Simulation summary

With r²SCAN+rVV10, we obtain for the etch step (*Ge)3GeH + HF(g) + NH3(g) → (*Ge)3GeF + H2(g) + NH3(g) (HF replacing H, with NH3 as the proton's relay) on Ge(111) with a single hydrogen atom chemisorbed on each first-layer germanium atom (1.25 nm² cell) (remark: this method missed its lab check on barriers) an energy barrier from the adsorbed reactants to the transition state of 1.22 eV, a ΔETS vs. isolated reactants of 0.32 eV and a transition-state energy relative to the adsorbed products of 0.97 eV.
Calculations on the etch step *Ti + *OH + HBr(g) → *Ti-Br + H2O(g) (HBr turning OH into H2O; once the site has reacted with 1 HBr) on bare anatase TiO2(101) (1.16 nm² cell) with rev-vdW-DF2//r²SCAN+rVV10 (remark: not checked against measurements; the barrier may be largely the molecule's release from another site) yield an energy barrier from the adsorbed reactants to the transition state of 0.56 eV, a ΔETS vs. isolated reactants of -0.12 eV, a transition-state energy relative to the adsorbed products of 0.50 eV and a ΔE_overall (maximum of later-state minus earlier-state energy, incl. desorption) of 0.72 eV.
With optB88-vdW//r²SCAN+rVV10, we obtain for the reaction SiPh(OMe)3 → C9H13O3Si* + H* (by C-H scission; SiPh(OMe)3 = trimethoxy(phenyl)silane) on clean (110) facet of W (1.13 nm² cell) (remark: r2SCAN+rVV10 missed its lab check on barriers; crowded by its periodic images) an Ea from the adsorbed state of 0.91 eV and a saddle-point energy relative to the isolated reactants of -2.85 eV.
With r²SCAN+rVV10, we obtain for the etch step Cl2(g) → Cl (on a further Si) + Cl (on its neighbour Si), with the surface's Si-Si and Si-Si and Si-H parted (the first reaction of Cl2 near the Si-Si back bond of (*Si)3SiH) on Si(111) terminated with one H per outermost Si atom (1.15 nm² cell) (remark: this method missed its lab check on barriers; another bond may react more easily) an intrinsic activation energy (relative to the adsorbed reactant) of 0.56 eV, a ΔETS (relative to the separated reactants) of 0.33 eV, an energy barrier for the back reaction of 1.37 eV and an effective activation energy Ea,eff (largest uphill climb from any state to a later one) of 0.56 eV.
With RPBE//r²SCAN+rVV10, we obtain for the reaction ZnEt2 → C4H9Zn* + H* (by C-H scission; ZnEt2 = diethylzinc) on bare Mo(110) (1.12 nm² cell) (remark: r2SCAN+rVV10 missed its lab check on barriers) an Ea from the adsorbed state of 0.18 eV and a saddle-point energy relative to the isolated reactants of -0.19 eV.
With r²SCAN+rVV10, we obtain for the reaction O-H* + Mo(NtBu)2(NMe2)2 → O-Mo(NtBu)2(NMe2)* + HNMe2 (Mo(NtBu)2(NMe2)2 = bis(tert-butylimido)bis(dimethylamido)molybdenum) at a full inhibitor layer of (dimethylamino)trimethylsilane (bound by SiMe3(NMe2) + H* → SiC3H9* + C2H7N; 2.7 per nm²), less one molecule per cell, on OH-terminated amorphous Al2O3 (7.2 OH nm⁻²) (1.11 nm² cell) (remark: not checked against measurements; crowded by its periodic images; from a constrained structure, not a true saddle; one patch of a glass that a learned potential made; the slab has a lower form; the true top may be higher) an Ea from the adsorbed state of 0.79 eV.
Calculations on the reaction imidazole → N2C3H3* + H* (by N-H scission, with the H going to the surface's N) on bare TiN(100) surface (1.16 nm² cell) with RPBE//r²SCAN+rVV10 (remark: r2SCAN+rVV10 missed its lab check on barriers; its electronic state is in doubt) yield an Ea from the adsorbed state of 1.14 eV.
Calculations on the ligand transfer Cl* + Zn(C2H5)2 → C2H5* + ZnCl(C2H5), which hands C2H5 to a top Co atom (originally bonded to 5 Cl) on CoCl2(10-14) (1.49 nm² cell) with HSE06-D3(BJ)//r²SCAN+rVV10 (remark: r2SCAN+rVV10 missed its lab check on barriers; a lower path may exist; a spin crossing wasn't calculated) yield an intrinsic activation energy (relative to the adsorbed reactant) of 0.79 eV and a ΔETS (relative to the separated reactants) of 0.01 eV.
Calculations on the etch step (*O)2Si(OH)2 + HCl(g) → (*O)2SiCl(OH) + H2O(g) (HCl replacing OH) on amorphous SiO2 (4.1 OH/nm²) (at a site where one Si atom starts bonded to O at 1.60, O at 1.63, O at 1.64, O at 1.64 Å, 1.45 nm² cell) with rev-vdW-DF2//r²SCAN+rVV10 (remark: r2SCAN+rVV10 missed its lab check on barriers; one patch of a glass that a learned potential made; one site of one small amorphous model; the surface is metastable, as it has a lower form) yield an intrinsic activation energy (relative to the adsorbed reactant) of 0.90 eV, a ΔETS (relative to the separated reactants) of 0.60 eV and an ETS − E_products(ads) of 0.26 eV.
Calculations on the ligand transfer F* + SiCl4 → Cl* + SiFCl3, which hands Cl to a top In atom (originally bonded to 3 O and 3 F) on fluorine-terminated bixbyite-type In2O3(111) with a F surface density of 3.4 nm⁻² (1.78 nm² cell) with RPBE//r²SCAN+rVV10 (remark: r2SCAN+rVV10 missed its lab check on barriers) yield an intrinsic activation energy (relative to the adsorbed reactant) of 1.32 eV, a ΔETS (relative to the separated reactants) of 1.68 eV, an ETS − E_products(ads) of 1.95 eV and a max_(i<j) (Ej − Ei) along the reaction path, including desorption of 1.68 eV.
Calculations on the reaction H* + Br* → HBr(g) (recombinative desorption) at neighbouring atoms of two dimers in one row (Si-H and Ge-Br) on otherwise H-terminated Si(001)-(2×1) (2.36 nm² cell) with RPBE//r²SCAN+rVV10 (remark: r2SCAN+rVV10 missed its lab check on barriers; no saddle was found) yield a reaction barrier of 2.41 eV.
Calculations on the reaction Cl* + H* → HCl (ligand's removal by adsorbed hydrogen; following HCl → Cl* + H*) on unpassivated Rh(111) surface (0.99 nm² cell) with rev-vdW-DF2//r²SCAN+rVV10 (remark: not checked against measurements; its electronic state is in doubt; r2SCAN+rVV10's magnetism here may be an artefact) yield a reaction barrier of 1.50 eV, a reverse barrier from an intermediate of 0.04 eV and a ΔE‡_overall, largest rise from any state to a subsequent one, desorption step included of 1.82 eV.
With rev-vdW-DF2//r²SCAN+rVV10, we obtain for the reaction O-H* + O-HfCl3* → (O)2HfCl2* + HCl (later ligand exchange; following O-H* + HfCl4 → O-HfCl3* + HCl; the grafted Hf is bonded to one O and two OH of the surface) on hydroxyl-terminated hexagonal La2O3(0001) with a surface OH density of 10.0 nm⁻² (1.20 nm² cell) (remark: r2SCAN+rVV10 missed its lab check on barriers; a lower path may exist; the saddle may be that of another motion) a reaction barrier of 1.59 eV, a barrier for the back reaction of the adsorbed products of 0.13 eV and a ΔE‡_overall, largest rise from any state to a subsequent one, desorption step included of 1.87 eV.
Calculations on the etch step CH2F2(g) → CH2F (on 1 O and 1 Sr) + F (on 2 Sr) (CH2F2 breaking its C-F bond) on pristine tetragonal SrTiO3(001) with SrO termination (1.21 nm² cell) with RPBE//r²SCAN+rVV10 (remark: not checked against measurements) yield an intrinsic activation energy (relative to the adsorbed reactant) of 1.93 eV, a ΔETS (relative to the separated reactants) of 1.85 eV and an energy barrier for the back reaction of 3.90 eV.
With HSE06-D3(BJ)//r²SCAN+rVV10, we obtain for the reaction SiH2(g) + CH3* → CH2(SiH3)* (insertion in a surface bond) at a surface Si atom on otherwise H-covered 4H-SiC(0001) (a neighbouring Si bears H, 0.98 nm² cell) (remark: not checked against measurements) an activation barrier from the adsorbed state of 0.86 eV and an activation energy for the back reaction of 2.98 eV.
With RPBE//r²SCAN+rVV10, we obtain for the reaction Cl* + H* → HCl(g) (recombinative desorption) at the two atoms of one dimer (Si-Cl and Ge-H) on otherwise clean Si0.75Ge0.25(001)-(2×1) strained to the Si lattice constant (−1.0%) (2.36 nm² cell) (remark: r2SCAN+rVV10 missed its lab check on barriers; no saddle was found; one random arrangement of the alloy) a reaction barrier of 1.76 eV and a ΔE‡_overall, largest rise from any state to a subsequent one, desorption step included of 1.81 eV.